DFT results

vacancy-compensated Ga-doped Pca2₁ Hf$_{0.5}$Zr$_{0.5}$O$_{2}$, Ga on 6.25% of cation sites and vacancies on 1.56% of O sites, (001) epitaxial film, 0% biaxial strain, alloy modeled by one Hf$_{15}$Zr$_{15}$Ga$_{2}$O$_{63}$ SQS by r2SCAN+rVV10 → V per cation 33.34 Å³, average anion off-centring along the polar direction, relative to the fluorite sites 0.247 Å, σ$_{∥}$ (mean in-plane stress, tensile positive) 0.0 GPa
antipolar orthorhombic (Pbca) ZrO2 with Sc on 6.25% of the cation sites and compensating vacancies on 1.56% of the O sites, clamped to the polar phase's (111) plane at -3% biaxial strain, in its own lowest orientation, one quasi-random Zr30Sc2O63 cell by r2SCAN+rVV10 → V per cation 32.58 Å³, σ$_{∥}$ (mean in-plane stress, tensile positive) -12.1 GPa
polar orthorhombic (space group No. 29, Pca2_1) Hf$_{0.5}$Zr$_{0.5}$O$_{2}$ containing V on 12.5% of cation sites and compensating cation-site vacancies on 3.12% of cation sites, zero external stress, random alloy modelled by one Zr$_{14}$Hf$_{13}$V$_{4}$O$_{64}$ SQS by r2SCAN+rVV10 → V per cation 33.52 Å³, average anion off-centring along the polar direction, relative to the fluorite sites 0.196 Å
tetragonal P42/nmc ZrO$_{2}$ with Gd substituting 6.25% of the cation sites and charge-compensating vacancies on 1.56% of the O sites, polar-phase (001) in-plane lattice, ε$_{∥}$ = +2%, this phase in its lowest-energy epitaxial orientation, single quasirandom Zr$_{30}$Gd$_{2}$O$_{63}$ supercell by r2SCAN+rVV10 (remark: the tetragonal cell is distorted, and is tetragonal only on average) → V per cation 35.55 Å³, σ$_{∥}$ (mean in-plane stress, tensile positive) 4.2 GPa
antipolar o-HfO$_{2}$ (Pbca) doped with 12.5 cat.% V and with N on 6.25% of the anion sites, zero external stress, random alloy modelled by one Hf$_{28}$V$_{4}$O$_{60}$N$_{4}$ SQS by r2SCAN+rVV10 → V per cation 32.24 Å³
Lu,Ta-codoped polar orthorhombic ZrO$_{2}$ (Pca2₁) with 3.12% Lu and 3.12% Ta on the cation sites, fully relaxed, one Zr$_{30}$LuTaO$_{64}$ SQS, uniform switching through the tetragonal P4_2/nmc structure by r2SCAN+rVV10 → transition-state volume per cation 33.99 Å³, computed energy band gap (at the transition state) 4.32 eV
vacancy-compensated Al-doped Pca2₁ ZrO$_{2}$, Al on 6.25% of cation sites and vacancies on 1.56% of O sites, polar-phase (111) in-plane lattice, ε$_{∥}$ = +1%, this phase in its lowest-energy epitaxial orientation, single quasirandom Zr$_{30}$Al$_{2}$O$_{63}$ supercell by r2SCAN+rVV10 → V per cation 33.90 Å³, σ$_{∥}$ (mean in-plane stress, tensile positive) 2.4 GPa
Y,W-codoped polar orthorhombic Hf$_{0.5}$Zr$_{0.5}$O$_{2}$ (Pca2₁) with 12.5% Y and 6.25% W on the cation sites, zero external stress, random alloy modelled by one Hf$_{13}$Zr$_{13}$Y$_{4}$W$_{2}$O$_{64}$ SQS by r2SCAN+rVV10 → V per cation 34.12 Å³, average anion off-centring along the polar direction, relative to the fluorite sites 0.270 Å
Pca2_1 ZrO$_{2}$:(Ga,Sc) with 6.25% Ga and 6.25% Sc on the cation sublattice and 3.12% charge-compensating V_O on the O sublattice, zero pressure, single Zr$_{28}$Ga$_{2}$Sc$_{2}$O$_{62}$ SQS realization, lowest switching path found with all atoms free to move independently, 32 f.u. by r2SCAN+rVV10 (remark: the polar phase is strongly distorted) → transition-state volume per cation 33.80 Å³, computed energy band gap (at the transition state) 3.43 eV
polar orthorhombic (Pca21) Hf$_{0.5}$Zr$_{0.5}$O$_{2}$ with Nb on 6.25% of the cation sites and N on 3.12% of the anion sites, fully relaxed, one Hf$_{15}$Zr$_{15}$Nb$_{2}$O$_{62}$N$_{2}$ SQS, uniform switching through the tetragonal P4_2/nmc structure by r2SCAN+rVV10 → transition-state volume per cation 33.52 Å³, computed energy band gap (at the transition state) 3.67 eV
antipolar orthorhombic (Pbca) Hf0.5Zr0.5O2 with La on 6.25% of the cation sites, Sc on 6.25% of the cation sites and compensating vacancies on 3.12% of the O sites, stress-free, one quasi-random Hf14Zr14La2Sc2O62 cell by r2SCAN+rVV10 → V per cation 33.84 Å³
Pca2_1 ZrO$_{2}$:(Y,Ti) with 12.5% Y and 6.25% Ti on the cation sublattice and 3.12% charge-compensating V_O on the O sublattice, zero external stress, random alloy modelled by one Zr$_{26}$Y$_{4}$Ti$_{2}$O$_{62}$ SQS by r2SCAN+rVV10 (remark: the polar phase is strongly distorted) → V per cation 34.11 Å³, average anion off-centring along the polar direction, relative to the fluorite sites 0.208 Å
tetragonal (P42/nmc) ZrO2 with Sn on 3.12% of the cation sites and uncompensated vacancies on 1.56% of the O sites, stress-free, one quasi-random Zr31SnO63 cell by r2SCAN+rVV10 → V per cation 33.64 Å³
tetragonal (P42/nmc) Hf$_{0.5}$Zr$_{0.5}$O$_{2}$ co-doped with 6.25 at.% Sc and 6.25 at.% Ta (cation basis), zero external stress, random alloy modelled by one Hf$_{14}$Zr$_{14}$Sc$_{2}$Ta$_{2}$O$_{64}$ SQS by r2SCAN+rVV10 → V per cation 33.17 Å³
polar orthorhombic (Pca21) HfO2 with Gd on 6.25% of the cation sites and compensating vacancies on 1.56% of the O sites, (001) film at -1% biaxial strain, one quasi-random Hf30Gd2O63 cell by r2SCAN+rVV10 → V per cation 33.11 Å³, average anion off-centring along the polar direction, relative to the fluorite sites 0.280 Å, σ$_{∥}$ (mean in-plane stress, tensile positive) -4.8 GPa
Ca-doped orthorhombic Pbcn HfO$_{2}$ with 3.12% of cation sites doped and charge-compensating O vacancies on 1.56% of O sites, polar-phase (111) in-plane lattice, ε$_{∥}$ = +3%, this phase in its lowest-energy epitaxial orientation, single quasirandom Hf$_{31}$CaO$_{63}$ supercell by r2SCAN+rVV10 → V per cation 36.12 Å³, σ$_{∥}$ (mean in-plane stress, tensile positive) 4.1 GPa
nitrogen-deficient layered hexagonal Al$_{0.75}$Sc$_{0.25}$N (no buckling allowed) with Zn at a cation fraction of 18.8% compensated by vacancies at 6.25% of the nitrogen positions, zero external stress, random alloy modelled by one Al$_{27}$Sc$_{12}$Zn$_{9}$N$_{45}$ SQS by r2SCAN+rVV10 → V per cation 21.91 Å³, unit-cell c/a ratio 1.245
NaCl-type AlN with 8.33% Mg and 8.33% Ti substitution on the cation sublattice, zero external stress, random alloy modelled by one Al$_{40}$Mg$_{4}$Ti$_{4}$N$_{48}$ SQS by r2SCAN+rVV10 → V per cation 16.94 Å³
Pca2₁ ZrO$_{2}$, coherent with the (001) plane of the polar phase at -3% biaxial strain, in its own most stable orientation by r2SCAN+rVV10 → V per cation 33.41 Å³, σ$_{∥}$ (mean in-plane stress, tensile positive) -4.7 GPa
Sr/Ti co-substituted wurtzite GaN with cation-site fractions of 8.33% Sr and 8.33% Ti, 0 GPa, one Ga$_{40}$Sr$_{4}$Ti$_{4}$N$_{48}$ quasirandom supercell, spatially uniform +P to −P switching through P6_3/mmc by r2SCAN+rVV10 → transition-state volume per cation 23.42 Å³, transition-state c/a ratio 1.378, computed energy band gap (at the transition state) 1.63 eV
vacancy-compensated Y-doped Pca2₁ HfO$_{2}$, Y on 6.25% of cation sites and vacancies on 1.56% of O sites, zero external stress, random alloy modelled by one Hf$_{30}$Y$_{2}$O$_{63}$ SQS by r2SCAN+rVV10 → V per cation 33.48 Å³, average anion off-centring along the polar direction, relative to the fluorite sites 0.272 Å
Pca2₁ Hf$_{0.5}$Zr$_{0.5}$O$_{2}$, (001) thin film, in-plane biaxial strain 0%, one Hf$_{16}$Zr$_{16}$O$_{64}$ quasirandom supercell, homogeneous ferroelectric switching along the polar/spacer layer-exchange path by r2SCAN+rVV10 → transition-state volume per cation 33.58 Å³, computed energy band gap (at the transition state) 4.93 eV
vacancy-compensated La-doped Pca2₁ Hf$_{0.5}$Zr$_{0.5}$O$_{2}$, La on 6.25% of cation sites and vacancies on 1.56% of O sites, (111) epitaxial film, +1% biaxial strain, alloy modeled by one Hf$_{15}$Zr$_{15}$La$_{2}$O$_{63}$ SQS by r2SCAN+rVV10 → V per cation 34.56 Å³, average anion off-centring along the polar direction, relative to the fluorite sites 0.269 Å, σ$_{∥}$ (mean in-plane stress, tensile positive) 3.5 GPa
Be/Hf co-substituted wurtzite GaN with cation-site fractions of 25% Be and 25% Hf, zero external stress, random alloy modelled by one Ga$_{24}$Be$_{12}$Hf$_{12}$N$_{48}$ SQS by r2SCAN+rVV10 → V per cation 22.44 Å³, unit-cell c/a ratio 1.546, mean dimensionless internal parameter, u 0.3967